DFT results

Ni4Ca3Si4 in I-43m, No. 217 was studied in r2SCAN meta-GGA, where its magnetic moment equals 0.0 μB per atom.
Ag4Y3Ge4 in Immm, No. 71 was studied in r2SCAN+rVV10, where its formation energy equals -0.6 eV/atom.